First-principles data

SCAN predicts that BaMg2Au2 (space group I4/mmm) (+1.5% uniaxial strain along [001]) has a calculated band gap of 0.0 eV.
r²SCAN+rVV10 gives TaHfS3Te (space group P3m1, trigonal) a calculated band gap of 0.0 eV.
DFT-HSE06 predicts that TlNaO (space group Pmmn, orthorhombic) (remark: doubtful: it relaxed to a cell whose proportions differ from the given one's by over 8%) has a calculated band gap of 1.8 eV.
HSEsol gives InV5C2 (space group Immm, orthorhombic) (on the lattice of V5AlC2) a calculated band gap of 0.0 eV.
PBEsol+DMFT predicts that CrPt12Zn3 (space group P4/mmm) (-1.5% biaxial strain in the (001) plane, other dimensions held) has a calculated band gap of 0.0 eV.
DFT (LDA) gives WMoBa6O12 (space group R-3, rhombohedral) (-2% biaxial strain in the (10-10) plane) a calculated band gap of 2.6 eV.
RS-DDH predicts that C7H3AtN4 (space group P21) (at 1.5 GPa) has a calculated band gap of 3.9 eV.
DFT-PBEsol predicts that Au2Mg2Ca3P4 (space group P-3m1, trigonal) (+1.2% shear strain between [0001] and [1-100]) has a calculated band gap of 0.0 eV.
r²SCAN+rVV10 gives Sn2NiF6 (space group P-3) (spins alternating (10-10) planes) a calculated band gap of 2.9 eV.
AM05 predicts that Ni2B (space group I4/mcm) (+1% uniaxial strain along [001], other dimensions held) has a calculated band gap of 0.0 eV. In the lab, unstrained Ni2B (I4/mcm) shows a band gap of 0 eV (metallic, no gap).
DFT-HSE06 gives RuPrBa2O6 (space group P4/mmm, tetragonal) a calculated band gap of 0.0 eV.
N12-SX predicts that BI3 (space group P63/m, hexagonal) has a calculated band gap of 3.7 eV.
PBEsol+DMFT predicts that Zn2NiCo11Ru2 (space group I4/mmm, tetragonal) (+2% biaxial strain in the (001) plane) has a calculated band gap of 0.0 eV.
DFT-HSE06 predicts that Mg3PN3 (space group P63/mmc) (at 3 GPa) has a calculated band gap of 0.0 eV.
DFT (LDA) gives MoS2 (space group P63mc, hexagonal) a calculated band gap of 0.0 eV.
DFT-HSE06 gives CsNa2As (space group R3m) a calculated band gap of 0.5 eV.
sX-LDA predicts that AlIn2Se3 (space group P1) (+2.4% uniaxial strain along [010]) has a calculated band gap of 1.3 eV.
DFT-HSE06 gives Ga5In2P5Sb2 (space group R3m, rhombohedral) a calculated band gap of 0.4 eV.
vdW-DF3-opt2 predicts that ZrCo2Sb2 (space group P-3m1) (at 1.5 GPa) has a calculated band gap of 0.0 eV.
DFT-HSE06 gives CdCaGe2As4 (space group P1, triclinic) a calculated band gap of 0.7 eV.
PBEsol+D3(BJ) predicts that C8H6N2O2Te4 (space group P-1, triclinic) (at 8 GPa) has a calculated band gap of 0.0 eV.
DFT-PBEsol predicts that PbPd7 (space group Fm-3m, cubic) (at 8 GPa) has a calculated band gap of 0.0 eV.
OFR2 predicts that CrAs2 (space group Pa-3, cubic) has a calculated band gap of 0.0 eV.
sX-LDA predicts that SnCu2BeSe4 (space group Aem2, orthorhombic) has a calculated band gap of 0.0 eV.
HISS gives Nb8Re (space group I4/mmm) a calculated band gap of 0.0 eV.
r²SCAN+SOC gives ZnPd6Ta (space group P4/mmm, tetragonal) (at 12 GPa) a calculated band gap of 0.0 eV.
r²SCANh gives K4NaLiB2P4 (space group Cm) (at 1 GPa) a calculated band gap of 2.7 eV.
DFT-PBEsol predicts that Au5Mo3 (space group Cmmm, orthorhombic) has a calculated band gap of 0.0 eV.
DFT-PBEsol gives In4AuPd7 (space group P-6m2, hexagonal) a calculated band gap of 0.0 eV.
DFT-r2SCAN predicts that Fe2VCSn (space group P4/mmm, tetragonal) (remark: not the ground state) has a calculated band gap of 0.0 eV.
DFT-HSE06 gives LiGe2P3 (space group Cc, monoclinic) a calculated band gap of 1.2 eV.
PBEsol+DMFT predicts that Nb3PtO8 (space group Cm) has a calculated band gap of 0.0 eV.